Computed values

Q: What does a learned potential give for amorphous Ge25As9Te13.2S52.8 (at.%)?
A: The specific mass is 3.220 g/cm3, the atomic number density ρ0 is 33.05 atoms/nm³ and the average coordination number Z is 2.604.

Task: estimate the r²SCAN with HSE06's shift result for amorphous Ta2O5–Bi2O3–TiO2 (45.5 mol% Ta2O5, 36.4 mol% Bi2O3, 18.2 mol% TiO2) (remark: a learned potential made the glass).
Answer: computed Tauc optical gap 3.98 eV and refractive index n at λ = 633 nm 2.282

Task: estimate the r²SCAN result for amorphous As5Se70Te25 (remark: a learned potential made the glass).
Answer: static dielectric constant 12.4

Q: What does r²SCAN give for amorphous Ge14S50Se36 (remark: a learned potential made the glass)?
A: The static dielectric constant is 6.30.